First-principles data

Q: What does HSE give for Zn₃Y₆Al₂In (#71)?
A: The density of states N(E) averaged over approximately EF ± 0.4 eV is 0.459 states/eV per atom.

Q: What does r²SCAN give for NaTlFe₂Se₄ (#5) (remark: doubtful: it relaxed to a cell whose proportions differ from the given one's by over 8%)?
A: The maximum local spin moment is 3.395 Bohr magnetons.

Task: estimate the GGA-PBEsol result for B3P2Sb (Imm2) (+3.6% uniaxial strain along [100]).
Answer: V/N 13.7 Å³ per atom

Q: What does HSE give for chalcostibite CuSbS₂ (-1.6% uniaxial strain along [010])?
A: The calculated band gap is 1.81 eV.
In experiments on unstrained CuSbS2 (Pnma), the band gap is 1.5 eV (approximate).

Task: estimate the HISS result for PtZr₂S₃Te₃ (#8).
Answer: calculated band gap 0.78 eV

Q: What does r²SCAN give for RbAlPH (P63mc)?
A: The formation energy per atom is -0.60 eV per atom.

Q: What does SevenNet-l3i5 (machine-learned potential) give for Ta₂Ru₃Al (#65) (remark: doubtful: it relaxed to a cell whose proportions differ from the given one's by over 8%)?
A: The GH is 49.68 GPa, the Young's modulus E in the Hill approximation is 140.2 GPa, the isotropic Poisson ratio (VRH) is 0.411, the longitudinal acoustic velocity (polycrystalline average) is 5.121 km s⁻¹, the polycrystalline transverse sound velocity is 1.990 km s⁻¹ and the elastic Debye temperature θD is 270.8 K.

Q: What does GGA-PBEsol give for GeSi₁₀C (#156) (+1.5% biaxial strain in the (11-20) plane)?
A: The V/N is 19.0 Å³ per atom.

Task: estimate the r²SCAN result for BeNaAgSiSe₄ (#82) (-2.4% uniaxial strain along [110]) (remark: without LO-TO splitting).
Answer: highest-frequency Γ mode without LO–TO splitting 492 cm^-1

Task: estimate the vdW-DF3-opt1 result for Zr₂Nb₄C₃ (#164).
Answer: V/N 14.7 Å³ per atom

Task: estimate the GGA-PBEsol result for Cd₄SnSe₅ (#139) (on the lattice of Cd4SnS5).
Answer: lowest zone-centre optic mode frequency (negative when imaginary) 31.38 cm^-1

Task: estimate the SevenNet-l3i5+D3(BJ) (machine-learned potential) result for wurtzite BeS (P63mc).
Answer: V/N 14.1 Å³ per atom

Task: estimate the GGA-PBEsol result for HfNb₂N (#129) (remark: without LO-TO splitting).
Answer: highest-frequency Γ mode without LO–TO splitting 556 cm^-1

Q: What does HSE06+BSE give for CaMg5Se6 (C2/m) (+1% biaxial strain in the (100) plane)?
A: The refractive index at 589 nm including excitonic effects is 2.694.

Q: What does HSEsol give for B2 PdAl (#221) (+3.38% shear strain between [110] and [001]) (remark: without LO-TO splitting)?
A: The highest-frequency Γ mode without LO–TO splitting is 261 cm^-1.

Q: What does LDA give for RbLiGeF₆ (#149) (remark: doubtful)?
A: The mh* (harmonic average over directions) is 7.894 mₑ.